Task: estimate the r²SCAN result for an In atom (bonded to 6 O; 3.40 Å from the defect) at interstitial H (charge +1; as a hydroxyl; nearest metals Ga at 2.5 Å, Zn at 2.7 Å, In at 2.9 Å, Ga at 3.0 Å and In at 3.0 Å) in amorphous InGaZnO4 of low density (5.24 g/cm³) (remark: such values missed their lab check, which had only other elements; a learned potential made the glass).
Answer: quadrupole coupling C_Q of ¹¹⁵In 316 MHz and field-gradient asymmetry η 0.56

Q: What does RPBE//r2SCAN+rVV10 give for the reaction O-Hf(C5H5)(NMe2)2* + H2 → O-HfH(C5H5)(NMe2)* + HNMe2 (co-reactant's ligand exchange; following O-H* + HfCp(NMe2)3 → O-Hf(C5H5)(NMe2)2* + HNMe2; the grafted Hf is bonded to one O of the surface) on α-cristobalite SiO2(101) with 4.9 single silanols per nm² (1.63 nm² cell) (remark: not checked against measurements)?
A: The adsorption energy before reaction (negative if bound) is 0.05 eV.

Q: What does transition-state theory on r2SCAN+rVV10 give for the reaction MoCl5 → MoCl5* (between the inhibitors) at a full inhibitor layer of C6H6 (bound by C6H6 → C6H5* + ½ H2; 2.7 per nm²) on bare tungsten(110) (A = 1.48 nm², P = 10 Pa) (remark: not checked against measurements; each molecule is taken to wait as the bound ion; from a constrained structure, not a true saddle; the adsorbed precursor is ionized, so this holds only at about one per cell; the inhibitors move aside, over an unknown barrier; the top may be a constrained point on the way into the layer; with estimated vibrations)?
A: The log10 of the prefactor of the reaction from the adsorbed state in s⁻¹ (400 °C) is 12.7 and the log10 of the rate constant of the reaction from the adsorbed state in s⁻¹ (400 °C) is 5.1.

Q: What does optB88-vdW//rev-vdW-DF2 give for the reaction Ru(chd)(CO)3* → Ru(cyclo[CH2CHCHCHCHCH])(CO)3* + H* on Ru(0001) precovered with 5.0 O per nm² (1.59 nm² cell, chd: 1,3-cyclohexadiene) (remark: the same calculation in rev-vdW-DF2 missed its lab check on clean surfaces' barriers; the barrier may be too high, as the path starts above the reactants' lowest state)?
A: The activation barrier from the adsorbed reactant is 1.07 eV and the energy of the transition state relative to the gas-phase reactant is -1.65 eV.

Q: What does r2SCAN + Landauer transport give for Si at the Σ3 [1-10] symmetric tilt grain boundary with (111) boundary plane in bcc Mo (taking the place of molybdenum atoms, 1.45 solute atoms per square nanometre) (remark: this method missed its lab check on pure metals' clean boundaries)?
A: The specific resistance added to the clean boundary's is 0.111 fΩ m², the specific resistance is 0.896 fΩ m², the mean electron reflection probability is 52.1 % and the Landauer conductance per area is 0.5810 ×10¹⁵ S/m².

Q: What does ωB97M-V//ωB97X-D3(BJ) give for the gas-phase dissociative ionization e⁻ + SiBr(NMe2)3 → SiBr(NMe2)2 + NMe2⁺ + 2 e⁻ (remark: not checked against measurements; a ground state's spin is unsure; the ion is taken intact, though it has a lower isomer)?
A: The thermochemical threshold energy at 0 K is 13.06 eV.

Q: What does r²SCAN give for an O atom (bonded to 1 In and 2 Ga at 1.87 to 2.10 Å) in amorphous In-Ga-O with In:Ga = 1:1 (quenched structure 4, no defects) (remark: such values missed their lab check; a learned potential made the glass)?
A: The quadrupole coupling C_Q of ¹⁷O is 6.42 MHz and the field-gradient asymmetry η is 0.33.

Task: estimate the rev-vdW-DF2 result for pseudomorphic Os on bare ZrN(100) (remark: the same calculation in r2SCAN+rVV10 missed its lab check on wetting).
Answer: energy per atom to add monolayer 1 from the unstrained bulk metal (negative if it wets) 2.48 eV, energy per atom to add monolayer 2 from the unstrained bulk metal 0.13 eV, energy per atom to add monolayer 3 from the unstrained bulk metal 0.62 eV, change in surface energy from the first monolayer, against the bulk metal 3.80 J/m² and binding energy per atom of the first monolayer against free atoms (positive if bound) 6.23 eV